{"compound": "δ-WO3(100) surface", "method": "r2SCAN meta-GGA", "surface energy [J/m²]": 1.00}
{"compound": "Mg3In2Sn3As8(111) surface", "space_group": "P-42m", "method": "r²SCAN+rVV10", "surface energy [J/m²]": 0.76}
{"compound": "BaPd7ClF15(10-11) surface", "space_group": "R3", "method": "r2SCAN meta-GGA", "surface energy [J/m²]": 0.49}
{"compound": "Ti6Ta3Au4C6", "space_group": "R3m", "method": "r2SCAN meta-GGA", "density [g/cm³]": 11.14, "energy above competing phases [meV/atom]": 39, "cohesive energy [eV/atom]": 6.61, "states at Fermi level [per eV per atom]": 0.46}
{"compound": "CuMgHgAlTe4", "space_group": "I-4", "method": "r2SCAN meta-GGA", "formation energy [eV per atom]": -0.52}
{"compound": "CrTaO4", "space_group": "I41md", "method": "MS2", "largest atomic moment [μB]": 2.34, "magnetisation [T]": 0.00, "lead of parallel spins over the best other order [meV per magnetic atom]": -3}
{"compound": "Cu3VO4", "space_group": "C222", "method": "r²SCAN+U", "volume [Å³ per atom]": 13.9}
{"compound": "LiCa3YMg3S8", "space_group": "R-3m", "method": "r2SCAN meta-GGA", "density [g/cm³]": 2.79, "energy above competing phases [meV/atom]": 25, "cohesive energy [eV/atom]": 4.60}
{"compound": "KNdCuWO6", "space_group": "P21/m", "method": "HSE06 hybrid DFT", "remark": "4f moments left out", "largest atomic moment [μB]": 0.76, "magnetisation [T]": 0.00, "lead of parallel spins over the best other order [meV per magnetic atom]": -5}
{"compound": "Ti2BN(101) surface", "space_group": "Pmma", "method": "r2SCAN meta-GGA", "surface energy [J/m²]": 3.03}
{"compound": "Ca(BF4)2", "space_group": "P4/nnc", "method": "r2SCAN meta-GGA", "shear modulus [GPa]": 18, "Young's modulus [GPa]": 44}
{"compound": "Mg3Se2S", "space_group": "I-4m2", "method": "r²SCAN+rVV10 for the defects, against the other code's G0W0 band edges", "p-type doping limit above G0W0's valence-band top [eV]": 1.36, "n-type doping limit below G0W0's conduction-band bottom [eV]": -0.59}